Calculated properties

compound, space group, method, result
HfSe2BrCl, P1, r2SCAN+D3(BJ), mean bond length at the Br site for 2-fold coordination 2.736 Å
Fr2Na3Br5, C2/m, DFT (r2SCAN), mean bond length at the Br site for 2-fold coordination 2.939 Å
CsZnSbBrCl5, P1, DFT (r2SCAN), mean bond length at the Br site for 2-fold coordination 2.781 Å
LuAlBr5Cl, P1, HSE06+D3, mean bond length at the Br site for 2-fold coordination 2.629 Å
CsZnInBr5Cl, P1, hybrid DFT (HSE06), mean bond length at the Br site for 2-fold coordination 2.663 Å
RbSnInBr5Cl, P1, DFT-PBEsol, mean bond length at the Br site for 2-fold coordination 2.823 Å
Zn4Br7Cl, Fmm2, r2SCAN+D3(BJ), mean bond length at the Br site for 2-fold coordination 2.416 Å
Hf2Se4Br3Cl, P1, r2SCAN+D3(BJ), mean bond length at the Br site for 2-fold coordination 2.752 Å
Cd2Br3Cl3, C2, DFT-PBEsol, mean bond length at the Br site for 2-fold coordination 2.526 Å; mean bond length at the Cl site for 2-fold coordination 2.456 Å
Pb2ZnO2BrCl, Cm, r2SCAN+rVV10, mean bond length at the Br site for 2-fold coordination 2.873 Å; mean bond length at the Cl site for 2-fold coordination 2.656 Å